Simulation summary

* LaY4Au5 in P4/mmm, (110) surface, 10.0 Å film: HISS calculated band gap 0.0 eV
* V4GeSiN2 in P-6m2: vdW-DF3-opt2 (remark: doubtful: it includes the strain energy of another functional's geometry) formation energy from the elements -0.9 eV/atom
* Pd3PtCu4 in Im-3m: EAM (force field) V/N 13 Å^3/atom
* ordered Ta0.5Nb0.5W in Fm-3m, (110) facet, 4.5 Å thick film: HSE06 calculated band gap 0.0 eV
* Ti4CSb2 in I4/mmm, (001) surface, 21.0 Å film: r2SCAN specific surface energy 0.7 J/m²
* HfAg4 in I4/mmm: SOGGA density of states within about 0.4 eV of the Fermi energy 0.514 states/eV per atom
* Sc4As3Te in P6_3/mmc, lead substitutional on arsenic (site 1 of 2), 1 out of 18: MACE-MPA-0 (machine-learned potential) substitution energy E_sub 2.8 eV
* ZrIr2Pt in P4/mmm, neutral platinum-on-iridium antisite, 32-atom cell, chemical potentials of the pure elements: PET-OMAD-S (machine-learned potential) E_form -0.5 eV
* Hf4Zr3N7 in C2/m, neutral vacant nitrogen site (site 2 of 4), 42-atom supercell: PBEsol density of states within about 0.4 eV of the Fermi energy 0.329 states/eV per atom
* Ti3In in Fm-3m, neutral Ti-on-In antisite, 32-atom cell: PBEsol+DMFT long-time d-shell moment in the paramagnet (maximum over sites) 1.345 Bohr magnetons, max. instantaneous d moment 2.003 Bohr magnetons
* VMoNbS6 in Cm, 2D sheet, 1L: optB88-vdW (remark: doubtful: the gap is so narrow that the bands may be crossed or inverted) calculated band gap 0.1 eV
* Ba3As2P in P-62m, neutral P-on-As antisite, 36-atom cell, from the pure elements: r2SCAN E_form 0.2 eV